Compound, System, Method, Remark, O-C bond distance [Å], Bond length between adsorbate O and surface Hf [Å], z coordinate relative to the highest non-hydrogen atom of the slab without adsorbate [Å]
"hydroxylated monoclinic HfO₂(1̄11) surface (2.3 terminal OH/nm², 2.3 bridging OH/nm²)", "O atom (bonded to C, and to Hf of the surface) of intact adsorbed HCOOH, adsorption density 0.76 nm⁻²", r2SCAN+rVV10, "at best metastable, as a reacted form is lower", 1.23, 2.24, 0.4